Calculations on the (111) Nb surface [Im-3m] (6.7-Å-thick slab) with rev-vdW-DF2 yield an electron work function of 3.9 eV. In the lab, it shows a work function of 4.36 eV (bcc, single crystal, (111) face).
With LDA, we obtain for neutral interstitial Cr (Cr_i) in CrF3 [R-3c] (32-atom host supercell) (remark: doubtful) a calculated maximum gap around the Fermi energy of 0.284 eV.
With PBEsol, we obtain for the (100) Ga3AsP2 surface [Cmc2_1] (17.5-Å-thick slab) an E_vac − E_CBM of 3.9 eV.
With PBEsol, we obtain for a neutral La vacancy in KLaC4 [C2] (24-atom cell) an average nearest-neighbor outward relaxation at the defect site of 0.024 Å and a displacement d_max of the most displaced host atom of 1.268 Å.
With PBEsol, we obtain for the (010) AlInGa4As6 surface [Cm] (6.1-Å-thick slab) an E_vac − E_CBM of 5.0 eV.
Calculations on a Bi-on-Ge substitution (Bi_Ge) in ordered Sn0.5Ge0.5O2 [Pmn2_1] (1/4 substitution) with PBE yield a calculated maximum gap around the Fermi energy of 0.398 eV and a calculated highest occupied to lowest unoccupied eigenvalue gap of 0.000 eV.
Calculations on the (110) surface of LiSi2N3 [Cmc21] (13.8 Å film) with PBEsol yield an E_vac − E_VBM of 5.6 eV.
With HSE06@PBE, we obtain for a nanosheet of In3Al2GaSe6 (remark: doubtful) an E_vac − E_VBM of 6.6 eV.